First-principles data

At the rev-vdW-DF2 level, CH3O adsorbed on the Ru(0001) surface with 1.9 preadsorbed Cp ligands per nm² (cell cross-section 1.59 nm^2) shows a total net Bader charge summed over the adsorbate atoms of -0.53 e, a change in work function due to adsorption of -0.15 eV and an ω_max of the adsorbate (harmonic) of 2966 cm^-1.
According to r2SCAN+rVV10, Zr(NEtMe)4 adsorbed on Ge(100)-(2×1), with one H on each dimer atom (molecular adsorbate, areal density 0.39 nm⁻²) has a q_ads (Bader, net) of 0.00 e and a shift in the local vacuum level above the surface upon adsorption of -0.20 eV.
According to rev-vdW-DF2, SiCl adsorbed on Si-terminated Mo3Si(110) precovered with 14.8 F per nm² (cell cross-section 1.35 nm^2) (remark: the surface itself rearranges; the layer rearranges into a higher form than its reference, and a lower one may exist; the layer has a lower arrangement that the search missed; may include a further rebuilding of the surface) has a total net Bader charge summed over the adsorbate atoms of 0.14 e, a change in work function due to adsorption of -0.21 eV and an ω_max of the adsorbate (harmonic) of 613 cm^-1.
According to rev-vdW-DF2, SiH2I2 on the Si-terminated (112) surface of tetragonal MoSi2 bearing 9.7 CO species per nm² (cell cross-section 1.24 nm^2) (remark: the surface itself rearranges; the layer rearranges into a lower form than its reference; an adsorbed state may be short-lived; the layer has a lower arrangement that the search missed; may include a further rebuilding of the surface) has a total net Bader charge summed over the adsorbate atoms of 0.24 e, a change in work function due to adsorption of -0.62 eV and an ω_max of the adsorbate (harmonic) of 2242 cm^-1.